Simulation summary

At the DFT-r2SCAN level, TaAl in P2₁/m, monoclinic shows a computed band gap of 0.0 eV. In the lab, TaAl (phase not stated) shows a band gap of 0 eV (metallic, no gap). According to r2SCAN+U, AuCr(SO4)2 in C2/m has an electrons per atom (filled shells, O 2p) of 4.9 and a band centre from the valence band top (filled shells, O 2p) of -4.57 eV. According to DFT-r2SCAN, SrCu3Al2 in Cmcm has a resistivity times mean free path along worst axis of 21.1 ×10⁻¹⁶ Ω m². According to DFT-r2SCAN, SrCuAs2 in Cmcm has a resistivity times mean free path along worst axis of 162 ×10⁻¹⁶ Ω m². At the DFT-r2SCAN level, CoNi₄Cu in P4/mmm, tetragonal shows a magnetisation of 0.80 T and a spin polarisation at Fermi level of -74 %. At the r2SCAN+rVV10 shifted to the HSE06 gap level, C16H16N2S2 in P-1 shows a refractive index at 589 nm (at 49° from b) of 1.65, a refractive index at 589 nm (at 31° from c) of 1.99 and a refractive index at 589 nm (nearly perpendicular to the bc plane) of 2.03. At the DFT-r2SCAN level, SrCa₄Au₅ in P4/mmm, tetragonal shows a colour CIELAB (L*) of 69, a colour CIELAB (a*) of 20, a colour CIELAB (b*) of -2 and a colour CIELAB (C*) of 20. At the DFT-r2SCAN level, Zr₃TiZn₈ in R3m, rhombohedral shows a shear modulus of 72.2 GPa, a Young's modulus of 179 GPa, a Poisson ratio of 0.24, a density of 7.24 g/cm³, a hydrostatic bulk modulus of 114 GPa and a universal anisotropy index of 0.00. At the DFT-r2SCAN level, Ba₂Rh₂Ga₃ in C2/m, monoclinic shows an electrons per atom (filled shells, Ga 4p) of 2.3 and a band centre from the Fermi level (filled shells, Ga 4p) of -2.81 eV. At the r2SCAN+rVV10 level, C12H18O4 in P-1 shows a hole mass (at 15° from [1−10]) of 15 m_e, a hole mass (at 25° from [111]) of 27 m_e and a hole mass (at 16° from c) of 37 m_e. At the r2SCAN+rVV10 level, Sr₂PdCuSb₂ in P-6m2, hexagonal shows an absorption of a small sphere in water (400 to 700 nm) of 18 μm²/μm³ and an absorption of a small sphere in water (700 to 1350 nm) of 9.3 μm²/μm³. According to r2SCAN+rVV10, NiBi₃ in Pnma, orthorhombic has a colour CIELAB (L*) of 80, a colour CIELAB (a*) of 1, a colour CIELAB (b*) of -1 and a colour CIELAB (C*) of 1. According to DFT-r2SCAN, Mg₂Ag₅Al₅ in Pmmm, orthorhombic has a plasma frequency of 5.09 eV, a rms Fermi velocity of 7.99 ×10⁵ m/s, a resistivity times mean free path of 16.6 ×10⁻¹⁶ Ω m², a lowest plasma frequency of 4.64 eV, a highest plasma frequency of 5.62 eV and a resistivity times mean free path along best axis of 14.3 ×10⁻¹⁶ Ω m². According to DFT-r2SCAN, Ca₄PtAu in P4/mmm, tetragonal has a reflectance (450 nm) of 64 %, a reflectance (550 nm) of 77 %, a reflectance (633 nm) of 68 % and a reflectance (650 nm) of 67 %. According to r2SCAN+rVV10, AuIrTe2 in R-3m has a volume of 27 Å³ per atom. At the DFT-HSE06 level, SrGeV₂O₈ in P-3, trigonal shows a computed band gap of 4.8 eV.